compound	system	method	remark	barrier height measured from the adsorbed state [eV]	transition-state energy referenced to the reactants at infinite separation [eV]
dried non-crystalline SiO2 featuring exposed, strained Si sites and free OH groups at an areal density of 1.4 nm⁻²	reaction HfCl4 → HfCl3* + Cl* (opening one of the surface's Si-O bonds), 1.45 nm² cell	HSE06-D3(BJ)//r2SCAN+rVV10	r2SCAN+rVV10 missed its lab check on barriers; a higher saddle may lie on the way; one patch of a glass that a learned potential made; the slab has a lower form	0.26	-1.09